DFT results

B3-type GaN with cation-site occupancies of 16.7% Ca and 8.33% Ta, stress-free, one quasi-random Ga36Ca8Ta4N48 cell / LDA (remark: not checked against measurements) / relative energy with respect to the wurtzite phase: 85.0 meV per formula unit
Ta_4 cluster on monolayer MoS2, lowest form found, unreacted with the surface / r2SCAN+rVV10 (remark: this method missed its lab check; a much lower form may have been missed; rests on an intact structure that is metastable against reacting with the surface) / reaction energy for dissociation into adsorbed fragments of 2 and 2 atoms: 6.33 eV
wurtzite AlN with Mg on 16.7% of the cation sites and Si on 16.7% of the cation sites, (0001) film at -2% biaxial strain, one quasi-random Al32Mg8Si8N48 cell / r2SCAN+rVV10 (remark: not checked against measurements) / open-circuit LA velocity along c, vL^D: 11.20 km s⁻¹
hexagonal PtPb / r2SCAN + spin-orbit coupling (remark: not checked against measurements) / Sharvin conductance per unit area through the (0001) plane: 0.542 ×10¹⁵ S/m² / Sharvin conductance per unit area through the (10-10) plane: 0.788 ×10¹⁵ S/m² / Sharvin conductance per unit area through the (11-20) plane: 0.783 ×10¹⁵ S/m² / Sharvin conductance per unit area through the (10-11) plane: 0.706 ×10¹⁵ S/m² / ⟨G/A⟩ in the ballistic limit, averaged over all plane normals: 0.700 ×10¹⁵ S/m²
dissociation of aqueous [Ru(C2H5O7P2)(H2O)4] into H⁺ and [Ru(C2H5O7P2)(OH)(H2O)3]⁻, ligand, in any protonation state: 1-hydroxyethane-1,1-diphosphonate / PBE0-D3(BJ)/SMD//B3LYP-D4 with 12 explicit outer waters (remark: the same calculation in ωB97M-V/SMD missed its lab check; the method's mean absolute error on like measurements is 2.2 log units) / −log₁₀ Ka (T = 25 °C): 4.1
amorphous In-Ga-O with In:Ga = 3:1, O atom (bonded to 3 In and 1 Ga; 2.98 Å from the defect) at an O vacancy (charge 0; the missing O was bonded to 3 In; nearest metals In at 1.8 Å, In at 2.2 Å, In at 2.3 Å, In at 2.8 Å and Ga at 3.8 Å) / r²SCAN (remark: such values missed their lab check; a learned potential made the glass) / ¹⁷O quadrupole coupling constant (C_Q): 2.53 MHz / ηQ: 0.63
gas-phase silylation ScCp2Cl + SiH4 → Sc(SiH3)Cp2 + HCl / transition-state theory with Eckart tunneling on r2SCAN-D4//ωB97X-D3(BJ) (remark: not checked against measurements) / log10 rate constant (cm3 molecule-1 s-1, 100 °C, high-P limit): -37.3 / log10 rate constant (cm3 molecule-1 s-1, 200 °C, high-P limit): -31.4 / log10 rate constant (cm3 molecule-1 s-1, 300 °C, high-P limit): -27.7 / log10 rate constant (cm3 molecule-1 s-1, 400 °C, high-P limit): -25.3
W adatom on free-standing single-layer hexagonal BN with a four-atom vacancy (one N plus its three nearest neighbours) and 6 O-substituted rim atoms / r2SCAN+rVV10 (remark: not checked against measurements; assumes that the spin changes freely) / energy barrier for passing through the monolayer from the landing site: 1.46 eV
amorphous Ta2O5 surface with an OH density of 4.7 nm⁻², reaction [C5H7O2]* + Ru(tmm)(CO)3 → [C5H7O2]Ru(tmm)(CO)2* + CO (Ru(tmm)(CO)3 = tricarbonyl(trimethylenemethane)ruthenium) at a full inhibitor layer of acetylacetone (enol) (bound by Hacac + OH* → C5H7O2* + H2O; 3.1 per nm²), 1.27 nm² cell / r2SCAN+rVV10 (remark: not checked against measurements; an unconfirmed saddle; one patch of a glass that a learned potential made; the slab has a lower form) / ETS relative to the separated reactants: 1.55 eV / activation energy Ea referenced to the adsorbed state: 2.27 eV
Si–Cs pair (neutral atoms, isolated), lowest electronic state found, relative to the separate atoms / scalar-relativistic MP2 (remark: not checked against measurements) / pair interaction energy at an interatomic distance of 2.2 Å: 1.652 eV / pair interaction energy at an interatomic distance of 2.4 Å: 0.536 eV / pair interaction energy at an interatomic distance of 2.6 Å: -0.590 eV / pair interaction energy at an interatomic distance of 2.8 Å: -1.236 eV
amorphous In-Ga-Zn oxide (In:Ga:Zn = 2:1:3), O atom (bonded to 3 In and 1 Ga; to 2 In and 1 Ga without the defect; 3.35 Å from the defect) at an O vacancy (charge 0; the missing O was bonded to 1 In, 1 Ga and 2 Zn; nearest metals Zn at 1.7 Å, In at 1.7 Å, Ga at 2.0 Å, Zn at 2.4 Å and Zn at 3.5 Å) / r²SCAN (remark: not checked against measurements; a learned potential made the glass; it may ionize in a larger cell; includes a lasting rearrangement of the glass; with the core hole its sign may differ) / initial-state O 1s core-level binding energy shift relative to the O average in the defect-free film: -0.55 eV / initial-state contribution to the O 1s binding energy shift, referenced to the same atom with no defect present: -0.09 eV
gaseous MoOCl(OH)⁺, doublet, cation of: chloro(hydroxo)oxomolybdenum / ωB97X-D3(BJ) / zero-point energy: 0.483 eV / lowest harmonic wavenumber ν̃_min: 126 cm^-1 / highest harmonic frequency: 3792 cm^-1
dissociative ionization of gaseous ZrH3(SH) into ZrH2(SH) + H⁺ + 2 e⁻ by electron impact / CCSD(T)//ωB97X-D3(BJ) (remark: not checked against measurements) / thermodynamic energy threshold E_thr at 0 K: 16.66 eV
bcc W(110) / Mo-terminated A15 Mo3Al(001) junction, listed from the bottom up, matched at 14:4 surface cells, strained by up to 2.6%, close-packed rows parallel / RPBE (remark: the same calculation in r2SCAN missed its lab check; an idealized interface) / W_adh, Mo3Al on W: 4.26 J/m2
the gas-phase reaction Si(OiPr)4 → Si(OiPr)3 + OiPr / r2SCAN-D4//PBE0-D3(BJ) (remark: not checked against measurements) / ΔH_diss(298 K) of the bond: 496.7 kJ/mol
amorphous indium gallium zinc oxide with an atomic ratio of In:Ga:Zn = 1:1:2, Ga atom (with a share of the trapped electrons; neighbours O at 1.83, 1.92 and 1.92 Å; nearest metal Zn at 2.57 Å; 4.31 Å from the defect) at interstitial H (charge -1; as a hydroxyl; nearest metals Zn at 2.4 Å, Zn at 2.5 Å, In at 2.7 Å, Zn at 2.8 Å and Zn at 3.3 Å) / LAK ΔSCF on r2SCAN geometries (remark: not checked against measurements; a learned potential made the glass; metals trap two of the electrons, and in HSE06 such forms are almost never as stable as charge +1; includes a lasting rearrangement of the glass; without the cell's charged background, about 0.2 eV higher per unit of positive charge) / core-electron binding energy shift ΔCEBE of Ga 2p from the Ga mean in the defect-free film: -0.54 eV